antiparallel bilayer ZrSe<sub>2</sub> with eclipsed interfacial anions (AbC CbA stacking), biaxially strained by +4%, stacking written from the bottom layer up, anion sites capitalized | r2SCAN+rVV10 (remark: not checked against measurements) | energy relative to AbC AcB stacking: 71.07 meV per unit cell | interlayer spacing between the facing atomic planes: 3.727 Å
an antiparallel bilayer of PtSe2 on HfSe2 midway between AbC AcB and AbC BaC stacking, sites lettered from the bottom, anions in capitals, strained to a common lattice | HSE06-D3(BJ) on r2SCAN+rVV10 geometries (remark: not checked against measurements; sensitive to the layer spacing, which this method didn't relax) | energy relative to AbC AcB stacking: 36.50 meV per unit cell
antiparallel bilayer HfSe<sub>2</sub> with eclipsed interfacial anions (AbC CbA stacking), biaxially strained by +4%, stacking written from the bottom layer up, anion sites capitalized | rev-vdW-DF2 (remark: not checked against measurements; sensitive to the choice of valence shells) | energy relative to AbC AcB stacking: 69.41 meV per unit cell | interlayer spacing between the facing atomic planes: 3.661 Å
an antiparallel bilayer of HfS2 with its upper layer shifted 1/6 of the cell's long diagonal from AbC CbA stacking, at -4% biaxial strain, sites lettered from the bottom, anions in capitals, AbC AcB is at 1/3 | r2SCAN+rVV10 (remark: not checked against measurements) | energy relative to AbC AcB stacking: 35.55 meV per unit cell | interlayer spacing between the facing atomic planes: 3.334 Å | electrostatic potential step (vacuum above minus below): 14.2 mV
an antiparallel bilayer of SnS2 midway between AbC AcB and AbC BaC stacking, at +2% biaxial strain, sites lettered from the bottom, anions in capitals | optB86b-vdW (remark: not checked against measurements; sensitive to the choice of valence shells) | energy relative to AbC AcB stacking: 21.91 meV per unit cell | interlayer spacing between the facing atomic planes: 3.048 Å
antiparallel bilayer of SnSe2 with its upper layer shifted 5/12 of the cell's long diagonal from AbC CbA stacking, at -2% biaxial strain, sites lettered from the bottom, anions in capitals, AbC AcB is at 1/3 | r2SCAN+rVV10 (remark: not checked against measurements) | energy relative to AbC AcB stacking: 9.66 meV per unit cell | interlayer spacing between the facing atomic planes: 3.225 Å | electrostatic potential step (vacuum above minus below): 9.1 mV
antiparallel bilayer of PtS2 with its upper layer shifted 5/12 of the cell's long diagonal from AbC CbA stacking, sites lettered from the bottom, anions in capitals, AbC AcB is at 1/3 | r2SCAN+rVV10 (remark: not checked against measurements) | energy relative to AbC AcB stacking: 12.91 meV per unit cell | interlayer spacing between the facing atomic planes: 2.997 Å | electrostatic potential step (vacuum above minus below): 61.6 mV
antiparallel bilayer of PtSe2 on ZrS2 with its upper layer shifted 7/12 of the cell's long diagonal from AbC CbA stacking, sites lettered from the bottom, anions in capitals, strained to a common lattice, AbC AcB is at 1/3 | r2SCAN+rVV10 (remark: not checked against measurements) | energy relative to AbC AcB stacking: 20.84 meV per unit cell | interlayer spacing between the facing atomic planes: 3.175 Å | electrostatic potential step (vacuum above minus below): -37.8 mV